DFT-r2SCAN gives LiSc4Ru2 (R-3m) a density of states within about 0.2 eV of the Fermi energy of 0.694 states/eV per atom, an arithmetic mean of the Voigt and Reuss shear moduli of 21.26 GPa, a Hill-averaged Young's modulus of 59.17 GPa, a c11 of 114.8 GPa, a c12 of 73.13 GPa and a c13 of 81.54 GPa. r2SCAN+rVV10 predicts that YInCl6 (C2/c) has a ΔE relative to the C2 configuration of -5.587 meV per atom.